HSE06 run on Pb2Sn2HgS5 (Cm), Cm order with 38% unlike pairs (remark: doubtful: it includes the strain energy of another functional's geometry) finished: energy relative to the Cm order with 14% unlike pairs = 0.407 meV/atom